First-principles data

Calculations on polar orthorhombic (Pca21) ZrO2 with S on 1.56% of the anion sites (stress-free, Zr32O63S cell, uniform polarization reversal with oxygen crossing the cation planes, through Pbcm) with HSE06 on r²SCAN+rVV10 geometries yield a computed VBM–CBM gap (at the transition state) of 4.60 eV.
With r²SCAN+rVV10, we obtain for perovskite SrTiO3 with 1 Ca for Sr and 1 Zr for Ti in 8 formula units (one quasi-random cell, stress-free, space group P1) (remark: not checked against measurements) a computed VBM–CBM gap of 2.62 eV.
With HSE06 on r²SCAN+rVV10 geometries, we obtain for Ce-substituted Pca2₁ Hf0.5Zr0.5O2, 12.5% of cation sites ((001) epitaxial film, biaxial strain of -2%, alloy modelled by one Hf14Zr14Ce4O64 SQS, spatially uniform switching where the spacer layers turn polar and the polar layers turn into spacers) a computed VBM–CBM gap (at the transition state) of 4.11 eV.
Calculations on wurtzite-structure GaN containing 8.33 at.% lithium and 16.7 at.% titanium relative to total cations (fully relaxed, single Ga36Ti8Li4N48 SQS) with r²SCAN+rVV10 (remark: the same calculation in HSE06 missed its lab check) yield a computed VBM–CBM gap (counting any defect levels) of 1.32 eV.
With HSE06 on r²SCAN+rVV10 geometries, we obtain for perovskite SrTiO3 with 4 Na for Sr and 4 Nb for Ti in 8 formula units (one quasi-random cell, stress-free, space group P1) (remark: not checked against measurements) a computed VBM–CBM gap of 3.33 eV.
Calculations on Sn:HfO2 in the antipolar Pbca phase, 6.25 cation% Sn (in-plane cell vectors of the polar phase's (111) plane scaled by -2% biaxial strain, own orientation of lowest energy, one special quasi-random Hf30Sn2O64 cell) with HSE06 on r²SCAN+rVV10 geometries (remark: not checked against measurements) yield a computed VBM–CBM gap (counting any defect levels) of 5.80 eV.
Calculations on wurtzite-structure AlN containing 16.7 at.% calcium and 16.7 at.% hafnium relative to total cations (ε = +3% (biaxial), (0001) film, Al32Ca8Hf8N48 SQS supercell, collective wurtzite-to-wurtzite inversion via the layered-hexagonal geometry) with HSE06 on r²SCAN+rVV10 geometries yield a computed VBM–CBM gap (at the transition state) of 1.88 eV.
Calculations on wurtzite GaN with Ca on 25% of the cation sites and Ge on 25% of the cation sites (stress-free, one quasi-random Ga24Ca12Ge12N48 cell) with HSE06 on r²SCAN+rVV10 geometries (remark: this method missed its lab check) yield a computed VBM–CBM gap (counting any defect levels) of 1.90 eV.
With HSE06 on r²SCAN+rVV10 geometries, we obtain for ZrO2:(Mg,W) in the polar Pca2₁ phase, on 6.25% and 6.25% of cation sites respectively (zero pressure, single Zr28Mg2W2O64 SQS realization, uniform (no nucleation or domain walls) switching through the tetragonal phase) a computed VBM–CBM gap (at the transition state) of 4.29 eV.
With HSE06 on r²SCAN+rVV10 geometries, we obtain for HfO2:(Sc,V) in the polar Pca2₁ phase, on 9.38% and 9.38% of cation sites respectively (unstressed, one Hf26Sc3V3O64 SQS, +P to −P along the lowest unconstrained path located, 32 f.u. switched) a computed VBM–CBM gap (at the transition state) of 3.70 eV.
Calculations on Ti-substituted Pca2₁ ZrO2, 12.5% of cation sites (film orientation (001), biaxial strain 0%, one Zr28Ti4O64 SQS, switching path: uniform, via Pbcm, oxygen through the cation planes) with HSE06 on r²SCAN+rVV10 geometries yield a computed VBM–CBM gap (at the transition state) of 4.64 eV.
Calculations on Be/Si co-doped rocksalt GaN with 4.17% Be and 4.17% Si on the cation sites (fully relaxed, single Ga44Be2Si2N48 SQS) with r²SCAN+rVV10 (remark: the same calculation in HSE06 missed its lab check) yield a computed VBM–CBM gap (counting any defect levels) of 1.27 eV.